Q: What does DFT-PBEsol give for trigonal HfMoN2 (P-3m1) ((0001) plane strained biaxially by +2%, remaining dimensions unchanged)?
A: The density of states within about 0.2 eV of the Fermi energy is 0.297 states/eV per atom and the Fermi-surface average of vF is 3.780 10⁵ m/s.

Q: What does HSEsol give for rhombohedral PbCdSeTe (R3m)?
A: The calculated band gap Eg is 0.58 eV.